At the GGA-PBEsol level, In6As5Sb (P3m1) shows an elastic constant C33 of 103.3 GPa, an elastic constant C44 of 20.24 GPa, a Poisson's ratio (Hill average) of 0.303 and a Vickers hardness (empirical estimate) of 3.592 GPa.